Calculated properties

KNa(SH)2 [C2/m, no. 12] | r2SCAN+rVV10 shifted to the HSE06 gap | direct absorption onset at α = 1 μm⁻¹: 4.40 eV | theoretical offset of the absorption onset above the band gap: 0.07 eV | direct absorption onset at α = 10 μm⁻¹: 5.44 eV | direct contribution to the absorption coefficient at 589 nm: 0.00 per μm | ideal solar conversion efficiency of a 0.5 micron thick PV cell without phonon-assisted absorption: 0.0 %